Computed values

Ca₂Rh₃Cu (space group R-3m) by DFT (PBEsol) (remark: without LO-TO splitting) → highest Γ-point phonon frequency 266 1/cm
SrAl₂O₄ (space group Pnma) by rigid-ion Morse (force field) (remark: without LO-TO splitting) → highest Γ-point phonon frequency 841 1/cm
YZr₂Ni₂ (space group I4/mmm) by MACE-MPA-0 (machine-learned potential) (remark: doubtful: it relaxed to a cell whose proportions differ from the given one's by over 8%; without LO-TO splitting) → highest Γ-point phonon frequency 220 1/cm
RuAsS (space group P21/c), on the lattice of RuAsSe by PET-MAD-S 1.6 (machine-learned potential) (remark: without LO-TO splitting) → highest Γ-point phonon frequency 399 1/cm
CaNiSi₂ (space group P6₃/mmc) by SOGGA (remark: without LO-TO splitting) → highest Γ-point phonon frequency 363 1/cm
K2LiIrCl6 (space group I4/m), on the lattice of Rb2LiIrCl6 by PET-MAD-S 1.6 (machine-learned potential) (remark: without LO-TO splitting) → highest Γ-point phonon frequency 333 1/cm
SnGe (space group Pmm2) by DFT (PBEsol) (remark: without LO-TO splitting) → highest Γ-point phonon frequency 234 1/cm
cubic TiC, +1.5% axial strain along [110] at fixed cross-section by r2SCAN meta-GGA (remark: without LO-TO splitting) → highest Γ-point phonon frequency 509 1/cm
Pd4Au (space group Immm), +1.5% biaxial strain in the (010) plane, other dimensions held by EAM (force field) (remark: without LO-TO splitting) → highest Γ-point phonon frequency 180 1/cm
ZnGa4P4S (space group R3m) by DFT (PBEsol) (remark: without LO-TO splitting) → highest Γ-point phonon frequency 378 1/cm
CsGaC₂S₆ (space group R-3) by PET-OMat-S (machine-learned potential) (remark: without LO-TO splitting) → highest Γ-point phonon frequency 856 1/cm
MgSc₃O (space group Pm-3m), [110], [001] shear strain component = +3% by DFT (PBEsol) (remark: without LO-TO splitting) → highest Γ-point phonon frequency 421 1/cm